Calculated properties

## ordered Hf0.75Ti0.25S1.25Se0.75 (Cm, #8)
r2SCAN+D3(BJ) results
remark: doubtful: it includes the strain energy of another functional's geometry
enthalpy of formation: -1.67 eV atom⁻¹

## MgLaInSiO6 (I-4, #82)
WC results
enthalpy of formation: -2.67 eV atom⁻¹

## TaTiMoPt (I4/mmm, #139)
r2SCAN+SOC results
remark: doubtful: it includes the strain energy of another functional's geometry
enthalpy of formation: -0.55 eV atom⁻¹

## Sc2Se (P63/mmc, #194)
PET-OMat-S (machine-learned potential) results
enthalpy of formation: -1.00 eV atom⁻¹

## LaPdGe2 (Cmcm, #63)
r2SCAN+SOC results
remark: doubtful: it includes the strain energy of another functional's geometry
enthalpy of formation: -0.89 eV atom⁻¹

## Al12Si (Im-3, #204)
DFT (LDA) results
remark: doubtful: it includes the strain energy of another functional's geometry
enthalpy of formation: 0.10 eV atom⁻¹

## SrMg2SnSi (I4mm, #107)
DFT-PBEsol results
enthalpy of formation: -0.40 eV atom⁻¹

## ZnInPS (R3m, #160)
DFT-r2SCAN results
enthalpy of formation: -0.62 eV atom⁻¹

## CaIrAl3Ga3 (P4mm, #99)
DFT-HSE06 results
remark: doubtful: it includes the strain energy of another functional's geometry
enthalpy of formation: -0.50 eV atom⁻¹

## LaIrAl2 (Cmcm, #63)
DFT-r2SCAN results
enthalpy of formation: -0.90 eV atom⁻¹

## K4Zn2PbSn (Amm2)
DFT-r2SCAN results
enthalpy of formation: -0.24 eV atom⁻¹

## MnCoRh2Al4 (I4mm, #107)
MACE-MPA-0 (machine-learned potential) results
enthalpy of formation: -0.75 eV atom⁻¹

## SrIrNiZn (R3m, #160)
SevenNet-0 (machine-learned potential) results
enthalpy of formation: -0.22 eV atom⁻¹

## Au3InSb2 (I4/mmm, #139)
PET-MAD-S 1.6 (machine-learned potential) results
enthalpy of formation: -0.04 eV atom⁻¹

## HgZn3Se2Te2 (R3m)
DFT (LDA) results
remark: doubtful: it includes the strain energy of another functional's geometry
enthalpy of formation: -0.39 eV atom⁻¹

## VRuCoGa (F-43m, #216)
DFT-HSE06 results
remark: doubtful: it includes the strain energy of another functional's geometry
enthalpy of formation: -0.50 eV atom⁻¹

## CaMgAgInSe4 (I-4)
DFT-PBEsol results
enthalpy of formation: -0.90 eV atom⁻¹

## MnFeCo3Ni3 (C2/m, #12)
DFT-r2SCAN results
remark: doubtful
enthalpy of formation: -0.09 eV atom⁻¹

## ZrOsAs (P-62m, #189)
r2SCAN+SOC results
remark: doubtful: it includes the strain energy of another functional's geometry
enthalpy of formation: -0.71 eV atom⁻¹

## CaYPt2 (Amm2, #38)
r2SCAN+SOC results
remark: doubtful: it includes the strain energy of another functional's geometry
enthalpy of formation: -1.11 eV atom⁻¹

## Zr2TiGaC (Cmcm, #63)
DFT-HSE06 results
enthalpy of formation: -0.75 eV atom⁻¹

## CuTiGe (P63mc, #186)
r2SCAN+SOC results
remark: doubtful: it includes the strain energy of another functional's geometry
enthalpy of formation: -0.43 eV atom⁻¹

## Ac2SiBr2 (P-3m1, #164), 2D sheet, 1L
r2SCAN+D3(BJ) results
enthalpy of formation: -1.69 eV atom⁻¹

## ordered Au2C3Se1.5S1.5 (P1, #1)
DFT-r2SCAN results
remark: doubtful: it includes the strain energy of another functional's geometry
enthalpy of formation: 0.12 eV atom⁻¹